DFT results

Ni₆BSn₂(111) slab (Fm3̄m), 4.3 Å thick layer by DFT (r2SCAN) (remark: doubtful) -> density of states within about 0.2 eV of the Fermi level 0.727 states/eV per atom